{"formula": "CrCo₃", "sg": "#221", "xc": "OFR2", "N(E) within ~0.2 eV of EF [states/eV per atom]": 1.427, "average Fermi velocity [10⁵ m/s]": 2.141}